Within SCAN, N replacing S in Ag2S in Cmcm (site fraction 1/8) is found to have a theoretical largest energy gap near the Fermi level of 1.063 eV and a theoretical electronic gap between occupied and empty levels of 0.000 eV. In the lab, undoped Ag2S (α, monoclinic) shows a band gap of 1.0 eV (298 K, approximate value).

MgZnCd4O6 in P3m1 was studied in r2SCAN (remark: doubtful: it includes the strain energy of another functional's geometry), where its energy relative to the composition-weighted average of MgZn5O6 and MgCd5O6 in their P3m1 forms equals 23.89 meV per atom.

InGa2Al3As6 in Cm was studied in PW91 (remark: doubtful: it includes the strain energy of another functional's geometry), where its formation enthalpy equals -0.41 eV per atom.

The (100) surface of GaPO4 in I-4 (4.9 Å film) was studied in HSE06, where its ionization potential equals 9.45 eV.

A sheet of Ge4SeS3 was studied in PBEsol, where its ionization potential equals 4.47 eV.

Within optB88-vdW, Bi replacing Si (site 2 of 4) in ordered Ge0.2Si0.8C in P3m1 (site fraction 1/16) (remark: doubtful: it includes the strain energy of another functional's geometry) is found to have a substitution energy E_sub of 6.72 eV.

Within SCAN, Sn3C2Ge in P3m1 is found to have a D(E) averaged from about 0.4 eV below to about 0.4 eV above E_F of 0.181 states/eV per atom.

A (110) film of PbS (about 8 Å thick, with Zn for the outermost Pb) was studied in HSE06, where its E_vac − E_CBM equals 4.73 eV.

Within PBE, the (100) surface of VWSi4 in C2/m (3.9 Å film) is found to have a D(E) averaged from about 0.2 eV below to about 0.2 eV above E_F of 1.201 states/eV per atom.

A neutral Co antisite on the Pd site (site 1 of 2) in RuCoPd2Si8 in P2/m (supercell size: 24 atoms) was studied in PW91, where its D(E) averaged from about 0.4 eV below to about 0.4 eV above E_F equals 0.325 states/eV per atom.

Within r²SCAN+D3(BJ), As replacing Se in ordered MoSe0.5Te1.5 in P3m1 (site fraction 1/4) is found to have a substitution energy E_sub of 1.18 eV.

Within PBE, the (0001) surface of MnZn3 in P63/mmc (8.7 Å film) (remark: doubtful) is found to have a D(E) averaged from about 0.2 eV below to about 0.2 eV above E_F of 0.456 states/eV per atom and a degree of spin polarisation around E_F of -4.31 %.

Within PBE+D3(BJ), ordered ZrBr3.5Cl0.5 in P1 is found to have an energy relative to the composition-weighted average of ZrCl4 and ZrBr4 in their P2/c forms of 1.461 meV per atom.

Within PBE, a neutral Ta vacancy (site 2 of 2) in Ta3NbSi4C8 in I-4m2 (32-atom cell, from the pure elements) (remark: doubtful: it includes the strain energy of another functional's geometry) is found to have an E_f of 2.66 eV.

Si replacing Ga in BaGa2H2 in P-3m1 (site fraction 1/12) was studied in PBEsol, where its D(E) averaged from about 0.4 eV below to about 0.4 eV above E_F equals 0.112 states/eV per atom.

A (100)-oriented surface of ZrCuSi2 in P4/nmm (t_film = 5.5 Å) was studied in PBEsol, where its surface formation energy equals 2.15 J/m^2.